Computed values

Calculations on a single Al adatom on Ti(0001) under 3% of biaxial tension with RPBE (remark: not checked against measurements) yield an activation energy for adatom hopping along the easiest direction of 0.112 eV.
Calculations on the Cl_P defect in gallium monophosphide (in the q = +2 charge state) with PBEsol (partly with r2SCAN force constants) + T-matrix (remark: not checked against measurements; the defect's scattering is probably a little low; a charged defect's resonance can depend on the cell's size) yield a lowest phonon resonance frequency (sharp or broad resonance) in the scattering phase shifts of 2.4 THz.